Computed values

Crystal	Space group	Functional	Remark	SnS2–PtS2 mixing energy (P-3m1 endmembers as reference) [meV atom⁻¹]
SnPtS4	#10	LDA (VWN)	doubtful: it includes the strain energy of another functional's geometry	-21.48